Computed values

Compound; Space group; Method; Remark; E_f [eV/atom]
hexagonal Pt-Mg compound Pt2Mg3; P63/mmc; PET-OMAD-S (machine-learned potential); -; -0.52
orthorhombic Hf3ZrCN3; Amm2; DFT-PBEsol; doubtful: it includes the strain energy of another functional's geometry; -1.77